First-principles data

Formula & Symmetry & Functional & Formation energy from the elements [eV atom⁻¹] \\
\hline
rhombohedral In4TeSeS2 & #160 & DFT (LDA) & -0.5 \\